Simulation summary

Calculations on an O atom (bonded to 1 In and 2 Ga; 2.85 Å from the defect) at interstitial H (charge -1; as H on metal; nearest metals Ga at 1.6 Å, Zn at 2.4 Å, Zn at 2.4 Å, Zn at 2.8 Å and In at 3.0 Å) in a-InGaZnO4 (low density, 5.24 g/cc) with HSE06 on r²SCAN geometries (remark: such values missed their lab check; a learned potential made the glass; usually not the lowest form at this charge) yield a C_Q(¹⁷O) of 4.42 MHz.